Computed values

At the r2SCAN+D3(BJ) level, germanium-site gallium (6-fold site) in SrGe2O5 (space group C2/c, No. 15) (1 in 8) shows a net spin moment of the cell of 1 μB and a largest spin moment on one atom of 0.291 μB.
According to GGA-PBEsol, a neutral P vacancy (site 7 of 7) in In3GaAl3P7 (space group Cm) (42-atom cell) (remark: doubtful: it relaxed to a cell whose proportions differ from the given one's by over 8%) has a net spin moment of the cell of 0.625 μB and a largest spin moment on one atom of 0.040 μB.
At the r2SCAN+rVV10 level, lithium-site platinum in trirutile-type Li2GeF6 (1 in 8) shows a net spin moment of the cell of 1 μB and a largest spin moment on one atom of 0.738 μB.
According to GGA-PBEsol, a neutral cadmium vacancy in CsNiCl3-type CsCdBr3 (30-atom cell) (remark: doubtful: the moment doesn't fit the electron count, so bands are partly filled on this k-mesh) has a net spin moment of the cell of 0.751 μB and a largest spin moment on one atom of 0.063 μB.
At the PBEsol+SOC level, neutral selenium on the gallium site in YGaSe2 (space group R-3m, No. 166) (28-atom cell) (remark: doubtful: the moment doesn't fit the electron count, so bands are partly filled on this k-mesh) shows a net spin moment of the cell of 2.892 μB, a largest spin moment on one atom of 1.107 μB and a largest orbital moment on one atom, in size of 0.031 μB.
At the MGGAC level, oxygen-site germanium in ceria (CeO2) (1 in 32) shows a net spin moment of the cell of 3.997 μB and a largest spin moment on one atom of 0.363 μB.
At the rVV10 level, sulfur-site bromine (site 3 of 4) in HfZrS2Se2 (space group P3m1, No. 156) (1 in 12) (remark: doubtful: the moment doesn't fit the electron count, so bands are partly filled on this k-mesh) shows a net spin moment of the cell of 0.582 μB and a largest spin moment on one atom of 0.099 μB.
At the GGA-PBEsol level, a neutral Tl interstitial in TlNiGaF6 (space group P312) (27-atom cell) shows a net spin moment of the cell of 5 μB and a largest spin moment on one atom of 1.511 μB.
According to r2SCAN+rVV10, rubidium-site barium in Rb2PdH6 (space group Fm-3m, No. 225) (1 in 8) (remark: doubtful) has a net spin moment of the cell of 0.111 μB and a largest spin moment on one atom of 0.006 μB.
According to optB88-vdW, a neutral Sn-on-Se antisite (site 4 of 4) in Pb5Sn2Se7 (space group Immm) (28-atom cell) (remark: doubtful) has a net spin moment of the cell of 0.002 μB and a largest spin moment on one atom of 0.000 μB.
According to r²SCAN, tungsten-site iron in scheelite-type BaWO4 (1 in 4) has a net spin moment of the cell of 2 μB and a largest spin moment on one atom of 1.350 μB.
At the r²SCAN level, cadmium-site indium (next to 3 S and 1 Te) in Cd2Zn4S3Te3 (space group P3m1, No. 156) (1 in 8) (remark: doubtful: the moment doesn't fit the electron count, so bands are partly filled on this k-mesh) shows a net spin moment of the cell of 0.778 μB and a largest spin moment on one atom of 0.142 μB.
At the HLE17 level, Sn substituting for Mo in scheelite-type SrMoO4 (space group I41/a) (1 in 4) shows a net spin moment of the cell of 1.998 μB and a largest spin moment on one atom of 0.758 μB.
According to r2SCAN+D4, Zn substituting for Bi in Bi2O2Se (space group I4/mmm) (1 in 10) (remark: doubtful) has a net spin moment of the cell of 1 μB.
According to MS1, vanadium-site tin in trirutile Ta2VO6 (1 in 4) (remark: not the ground state) has a net spin moment of the cell of 9 μB and a largest spin moment on one atom of 2.480 μB.
According to GGA-PBEsol, bismuth-site germanium in Ba2BiNbO6 (space group C2/c, No. 15) (1 in 4) has a net spin moment of the cell of 0.999 μB and a largest spin moment on one atom of 0.145 μB.
At the B3LYP level, a neutral S vacancy (site 2 of 4) in TlCr5S8 (space group C2/m) (28-atom cell) (remark: not the ground state) shows a net spin moment of the cell of 32 μB and a largest spin moment on one atom of 3.403 μB.
At the LDA level, zinc-site antimony in Ba2ZnBi2 (space group C2/c, No. 15) (1 in 6) (remark: doubtful) shows a net spin moment of the cell of 0.019 μB and a largest spin moment on one atom of 0.003 μB.
At the r2SCAN+rVV10 level, Mn substituting for Sn in Sr2SnO4 (space group Cmce) (1 in 4) shows a net spin moment of the cell of 3 μB and a largest spin moment on one atom of 2.638 μB.
According to r2SCAN+rVV10, aluminum-site nickel in ZnAl2Te4 (space group P-42m, No. 111) (1 in 8) has a net spin moment of the cell of 3 μB and a largest spin moment on one atom of 1.309 μB.
At the GGA-PBEsol level, sodium-site magnesium in NaAgF4 (space group Fmmm, No. 69) (1 in 4) (remark: doubtful: it relaxed to a cell whose proportions differ from the given one's by over 8%) shows a net spin moment of the cell of 0.778 μB and a largest spin moment on one atom of 0.166 μB.
At the optPBE-vdW level, Pb substituting for Li in LiMnO2 (space group Fddd) (1 in 8) shows a net spin moment of the cell of 1 μB and a largest spin moment on one atom of 4.354 μB.
At the HISS level, a neutral potassium vacancy (12-fold site) in Ruddlesden-Popper K3Cu2F7 (24-atom cell) shows a net spin moment of the cell of 5 μB and a largest spin moment on one atom of 1.003 μB.
At the r²SCAN level, S substituting for I (next to 2 Ca and 1 Sr) in a sheet of Sr2CaI6 (1 in 18) shows a net spin moment of the cell of 1 μB and a largest spin moment on one atom of 0.608 μB.